With r²SCAN-D4/SMD//B3LYP-D4, we obtain for aqueous-phase NH3 attack cleaving the Ti–N linkage of the Ti(OH)3-NHTi(OH)3 cluster representing an oxidized titanium nitride surface (pathway with the entering group first bound to the metal, at 1 M etchant with 3 more explicit waters) (remark: this method missed its lab check; the metal has fewer neighbors than in many solids, so may react far more easily than its film; the metal may hold too few waters; ωB97M-V's barriers on metals are below measured ones; forms with a further bridge, which can be much lower, were left out) a ΔG‡(25 °C, largest rise from reactants or any earlier minimum) of 45.5 kJ mol⁻¹ and a per-bond log10 TST rate (rate in s⁻¹) for 1 M etchant at T = 25 °C of 4.8.
With LC-ωPBE-D3(BJ)/SMD//B3LYP-D4, we obtain for the H3PO4-aided reaction of Si(NH2)2(OH)-NH2 (SiN cluster model) with liquid water to break the Si-N bond (extra explicit waters: 3, etchant: 1 M, mechanism: associative) (remark: this method missed its lab check; ωB97M-V's Si-N barriers are far below those from measured etch rates) a ΔG‡(25 °C, largest rise from reactants or any earlier minimum) of 39.6 kJ mol⁻¹ and a per-bond log10 TST rate (rate in s⁻¹) for 1 M etchant at T = 25 °C of 5.8.
Calculations on the cleavage of the Si–Si bond in the Si cluster model Si(SiH3)2F-SiH3 by aqueous OH⁻ (extra explicit waters: 3, etchant: 1 M, mechanism: associative) with ωB97M-V/C-PCM//B3LYP-D4 (remark: this method missed its lab check; rough, as its top isn't a saddle) yield a ΔG‡(25 °C, largest rise from reactants or any earlier minimum) of 23.8 kJ mol⁻¹ and a per-bond log10 TST rate (rate in s⁻¹) for 1 M etchant at T = 25 °C of 8.6.
Calculations on the aqueous cleavage of the In-O bond of In(OH)2(H2O)-OZn(OH)(H2O)2 (a cluster model of an oxide of In, Ga, Zn or Sn, such as IGZO or ITO) by acid hydrolysis with H3O⁺ (3 further explicit waters, etchant at 1 mol/L, hydrolysis) with r²SCAN-D4/SMD//B3LYP-D4 (remark: this method missed its lab check; the metal has fewer neighbors than in many solids, so may react far more easily than its film; the metal may hold too few waters; ωB97M-V's barriers on metals are below measured ones; forms with a further bridge, which can be much lower, were left out) yield a ΔG‡(25 °C, largest rise from reactants or any earlier minimum) of 45.5 kJ mol⁻¹ and a per-bond log10 TST rate (rate in s⁻¹) for 1 M etchant at T = 25 °C of 4.8.